DFT results

An inhibitor layer of (3-aminopropyl)triethoxysilane (bound by APTES + OH* → SiC9H22NO3* + H2O) on amorphous Al$_{2}$O$_{3}$ with 7.2 OH per 100 Å² of surface (in-plane cell area 1.11 nm²) was studied in HSE06-D3(BJ)//r²SCAN+rVV10 (remark: r2SCAN+rVV10 missed its lab check on layers' densities and losses; another form of the layer is likelier; one patch of a glass that a learned potential made; some protons have moved; the slab has a lower form), where its stepwise reaction energy per added molecule for a coverage increase from 0 to 0.9 molecules/nm² equals -0.93 eV and its stepwise reaction energy per added molecule for a coverage increase from 0.9 to 1.8 molecules/nm² equals -0.56 eV.
An inhibitor layer of ethanol (bound by EtOH + OH* → C2H5O* + H2O) on amorphous SiO2 with 4.1 OH per nm² (1.45 nm² cell) was studied in ωB97M-V//r²SCAN+rVV10 (remark: r2SCAN+rVV10 missed its lab check on layers' densities and losses; one patch of a glass that a learned potential made; the slab has a lower form; this layer may not form), where its stepwise reaction energy per added molecule for a coverage increase from 0 to 0.7 molecules/nm² equals -0.24 eV, its stepwise reaction energy per added molecule for a coverage increase from 0.7 to 1.4 molecules/nm² equals -0.21 eV, its stepwise reaction energy per added molecule for a coverage increase from 1.4 to 2.1 molecules/nm² equals -0.15 eV, its stepwise reaction energy per added molecule for a coverage increase from 2.1 to 2.8 molecules/nm² equals -0.14 eV, its stepwise reaction energy per added molecule for a coverage increase from 2.8 to 3.4 molecules/nm² equals -0.05 eV and its stepwise reaction energy per added molecule for a coverage increase from 3.4 to 4.1 molecules/nm² equals 0.33 eV.
An inhibitor layer of ethanol (bound by EtOH + OH* → C2H5O* + H2O) on hydroxylated ($\bar{1}$11) surface of monoclinic ZrO$_{2}$, with 4.5 bridging OH groups per nm² (in-plane cell area 1.33 nm²) was studied in ωB97M-V//r²SCAN+rVV10 (remark: r2SCAN+rVV10 missed its lab check on layers' densities and losses), where its stepwise reaction energy per added molecule for a coverage increase from 0 to 0.8 molecules/nm² equals -0.22 eV, its stepwise reaction energy per added molecule for a coverage increase from 0.8 to 1.5 molecules/nm² equals -0.23 eV, its stepwise reaction energy per added molecule for a coverage increase from 1.5 to 2.3 molecules/nm² equals -0.17 eV, its stepwise reaction energy per added molecule for a coverage increase from 2.3 to 3 molecules/nm² equals -0.27 eV, its stepwise reaction energy per added molecule for a coverage increase from 3 to 3.8 molecules/nm² equals -0.18 eV and its stepwise reaction energy per added molecule for a coverage increase from 3.8 to 4.5 molecules/nm² equals -0.23 eV.
Within optB88-vdW on rev-vdW-DF2 geometries, an ordered monolayer of the carboxylic acid C5H10O2 (R-COOH → RCOO* + ½ H2, R = butyl) on unfunctionalized TiN(100) (remark: not checked against measurements; a small difference, which magnifies errors) is found to have a reaction energy per additional molecule as coverage goes from 3.20 to 3.74 nm⁻² (negative if favourable) of -2.7 eV and a reaction energy per additional molecule as coverage goes from 3.74 to 4.48 nm⁻² (negative if favourable) of -3.0 eV.